Simulation summary

Formula  Space group  Functional  Result
Ir2ZnSi  Fm-3m  r2SCAN  electron occupation of the 5d subshell per iridium atom 8.3; normalized first moment of the occupied Ir 5d projected density of states about E<sub>F</sub> -4.22 eV; electron occupation of the 3d subshell per zinc atom 10; normalized first moment of the occupied Zn 3d projected density of states about E<sub>F</sub> -8.38 eV; electron occupation of the 3p subshell per silicon atom 2.9; normalized first moment of the occupied Si 3p projected density of states about E<sub>F</sub> -6.38 eV
CeY3Ru3  R3m  r2SCAN  electron occupation of the 4d subshell per ruthenium atom 7.4; normalized first moment of the occupied Ru 4d projected density of states about E<sub>F</sub> -2.12 eV
tetragonal Hg4 S1 Se2 Te1  I-42m, tetragonal  r2SCAN+rVV10  electron occupation of the 4p subshell per selenium atom 5.0; normalized first moment of the occupied Se 4p projected density of states about E<sub>F</sub> -2.66 eV; electron occupation of the 3p subshell per sulfur atom 5.0; normalized first moment of the occupied S 3p projected density of states about E<sub>F</sub> -3.09 eV
tetragonal Ir4 Mg3 Ta1  P4/mmm, tetragonal  r2SCAN  electron occupation of the 5d subshell per tantalum atom 3.9; normalized first moment of the occupied Ta 5d projected density of states about E<sub>F</sub> -3.66 eV; electron occupation of the 5d subshell per iridium atom 8.3; normalized first moment of the occupied Ir 5d projected density of states about E<sub>F</sub> -2.77 eV
monoclinic Mg(HSO<sub>4</sub>)<sub>2</sub>·H<sub>2</sub>O  P2<sub>1</sub>/c, monoclinic  r2SCAN+rVV10  electron occupation of the 1s subshell per hydrogen atom 0.4; centre of gravity of the occupied H 1s states with respect to the top of the valence band -7.16 eV; electron occupation of the 3p subshell per sulfur atom 1.3; centre of gravity of the occupied S 3p states with respect to the top of the valence band -6.03 eV; electron occupation of the 2p subshell per oxygen atom 4.9; centre of gravity of the occupied O 2p states with respect to the top of the valence band -2.93 eV
tetragonal Pd12 Sn3 Y1  P4/mmm, tetragonal  r2SCAN  electron occupation of the 5p subshell per tin atom 2.3; normalized first moment of the occupied Sn 5p projected density of states about E<sub>F</sub> -4.34 eV
monoclinic Ga1 Pt4 Si3  Pm, monoclinic  r2SCAN  electron occupation of the 3p subshell per silicon atom 2.7; normalized first moment of the occupied Si 3p projected density of states about E<sub>F</sub> -5.01 eV
RbCuVCl6  C2  r2SCAN+U+rVV10  electron occupation of the 4p subshell per rubidium atom 6.0; centre of gravity of the occupied Rb 4p states with respect to the top of the valence band -9.47 eV; electron occupation of the 3d subshell per copper atom 9.4; centre of gravity of the occupied Cu 3d states with respect to the top of the valence band -2.21 eV; electron occupation of the 3d subshell per vanadium atom 3.4; centre of gravity of the occupied V 3d states with respect to the top of the valence band -1.89 eV
trigonal rubidium iron molybdate (RbFeMo<sub>2</sub>O<sub>8</sub>)  P-3, trigonal  r2SCAN+U  electron occupation of the 2p subshell per oxygen atom 4.8; centre of gravity of the occupied O 2p states with respect to the top of the valence band -1.87 eV
tetragonal Co3 Ga16 Y4  P4/mmm, tetragonal  r2SCAN  electron occupation of the 4p subshell per gallium atom 2.0; normalized first moment of the occupied Ga 4p projected density of states about E<sub>F</sub> -3.52 eV
triclinic Cu1 Pd2 Zn8  P-1, triclinic  r2SCAN  electron occupation of the 4d subshell per palladium atom 9.6; normalized first moment of the occupied Pd 4d projected density of states about E<sub>F</sub> -3.54 eV; electron occupation of the 3d subshell per copper atom 9.8; normalized first moment of the occupied Cu 3d projected density of states about E<sub>F</sub> -3.26 eV; electron occupation of the 3d subshell per zinc atom 10; normalized first moment of the occupied Zn 3d projected density of states about E<sub>F</sub> -7.81 eV
AlPO4-31  R-3  r2SCAN  electron occupation of the 3p subshell per aluminum atom 0.7; centre of gravity of the occupied Al 3p states with respect to the top of the valence band -4.29 eV; electron occupation of the 3p subshell per phosphorus atom 1.1; centre of gravity of the occupied P 3p states with respect to the top of the valence band -5.09 eV; electron occupation of the 2p subshell per oxygen atom 5.1; centre of gravity of the occupied O 2p states with respect to the top of the valence band -2.60 eV
tetragonal Ga2 La1 Pd1 Pt1  P4/nmm, tetragonal  r2SCAN  electron occupation of the 5d subshell per platinum atom 8.9; normalized first moment of the occupied Pt 5d projected density of states about E<sub>F</sub> -3.59 eV; electron occupation of the 4s subshell per gallium atom 1.2; normalized first moment of the occupied Ga 4s projected density of states about E<sub>F</sub> -6.67 eV; electron occupation of the 4p subshell per gallium atom 2.1; normalized first moment of the occupied Ga 4p projected density of states about E<sub>F</sub> -2.95 eV
monoclinic Ba1 Cu2 Sb2  C2/m, monoclinic  r2SCAN  electron occupation of the 5p subshell per barium atom 6.0; normalized first moment of the occupied Ba 5p projected density of states about E<sub>F</sub> -13.88 eV; electron occupation of the 3d subshell per copper atom 9.8; normalized first moment of the occupied Cu 3d projected density of states about E<sub>F</sub> -3.21 eV; electron occupation of the 5s subshell per antimony atom 1.8; normalized first moment of the occupied Sb 5s projected density of states about E<sub>F</sub> -9.61 eV
monoclinic Ag(C<sub>8</sub>H<sub>6</sub>ON<sub>4</sub>S)(PF<sub>6</sub>)  Cm, monoclinic  r2SCAN+rVV10  electron occupation of the 3p subshell per sulfur atom 2.7; centre of gravity of the occupied S 3p states with respect to the top of the valence band -6.04 eV; electron occupation of the 2p subshell per fluorine atom 5.6; centre of gravity of the occupied F 2p states with respect to the top of the valence band -5.76 eV
MgTi6S12  C2/m  r2SCAN  electron occupation of the 3d subshell per titanium atom 2.7; electron occupation of the 3p subshell per sulfur atom 4.6; normalized first moment of the occupied S 3p projected density of states about E<sub>F</sub> -3.63 eV
orthorhombic Ni3 Si1 W2  Amm2, orthorhombic  r2SCAN  electron occupation of the 5d subshell per tungsten atom 5.1; normalized first moment of the occupied W 5d projected density of states about E<sub>F</sub> -2.93 eV; electron occupation of the 3d subshell per nickel atom 8.8; normalized first moment of the occupied Ni 3d projected density of states about E<sub>F</sub> -2.57 eV; electron occupation of the 3p subshell per silicon atom 3.0; normalized first moment of the occupied Si 3p projected density of states about E<sub>F</sub> -5.63 eV
orthorhombic Bi1 Se4 Sr6  Cmcm, orthorhombic  r2SCAN+rVV10  electron occupation of the 6s subshell per bismuth atom 1.8; normalized first moment of the occupied Bi 6s projected density of states about E<sub>F</sub> -10.70 eV; electron occupation of the 6p subshell per bismuth atom 4.9; normalized first moment of the occupied Bi 6p projected density of states about E<sub>F</sub> -2.16 eV; electron occupation of the 4p subshell per selenium atom 5.4; normalized first moment of the occupied Se 4p projected density of states about E<sub>F</sub> -3.99 eV
monoclinic Ca2 Ni1 Zn1  P2<sub>1</sub>/m, monoclinic  r2SCAN  electron occupation of the 3d subshell per nickel atom 9.2; normalized first moment of the occupied Ni 3d projected density of states about E<sub>F</sub> -1.48 eV; electron occupation of the 3d subshell per zinc atom 10; normalized first moment of the occupied Zn 3d projected density of states about E<sub>F</sub> -7.41 eV
tetragonal La1 Sn1 Ti1  P4/nmm, tetragonal  r2SCAN  electron occupation of the 5s subshell per tin atom 1.4; normalized first moment of the occupied Sn 5s projected density of states about E<sub>F</sub> -7.32 eV; electron occupation of the 5p subshell per tin atom 3.2; normalized first moment of the occupied Sn 5p projected density of states about E<sub>F</sub> -1.97 eV
monoclinic Ba2 La1 Nb1 O6  P2<sub>1</sub>/c, monoclinic  r2SCAN  electron occupation of the 5p subshell per barium atom 5.9; centre of gravity of the occupied Ba 5p states with respect to the top of the valence band -10.70 eV; electron occupation of the 5d subshell per lanthanum atom 1.3; centre of gravity of the occupied La 5d states with respect to the top of the valence band -2.14 eV; electron occupation of the 4f subshell per lanthanum atom 0.3; centre of gravity of the occupied La 4f states with respect to the top of the valence band -1.10 eV
KLi(NH2)2  Pnma  r2SCAN+rVV10  electron occupation of the 3p subshell per potassium atom 6.0; centre of gravity of the occupied K 3p states with respect to the top of the valence band -13.16 eV; electron occupation of the 2p subshell per nitrogen atom 4.5; centre of gravity of the occupied N 2p states with respect to the top of the valence band -2.62 eV; electron occupation of the 1s subshell per hydrogen atom 0.4; centre of gravity of the occupied H 1s states with respect to the top of the valence band -5.72 eV
hexagonal Rh1 Te2 Ti6  P-62m, hexagonal  r2SCAN  electron occupation of the 3d subshell per titanium atom 3.0; normalized first moment of the occupied Ti 3d projected density of states about E<sub>F</sub> -1.61 eV; electron occupation of the 4d subshell per rhodium atom 8.2; normalized first moment of the occupied Rh 4d projected density of states about E<sub>F</sub> -3.47 eV; electron occupation of the 5s subshell per tellurium atom 1.6; normalized first moment of the occupied Te 5s projected density of states about E<sub>F</sub> -13.36 eV
rhombohedral Au4 Sc3 Zr1  R-3m, rhombohedral  r2SCAN  electron occupation of the 3d subshell per scandium atom 1.8; normalized first moment of the occupied Sc 3d projected density of states about E<sub>F</sub> -2.49 eV; electron occupation of the 4d subshell per zirconium atom 3.2; normalized first moment of the occupied Zr 4d projected density of states about E<sub>F</sub> -2.46 eV; electron occupation of the 5d subshell per gold atom 9.6; normalized first moment of the occupied Au 5d projected density of states about E<sub>F</sub> -5.28 eV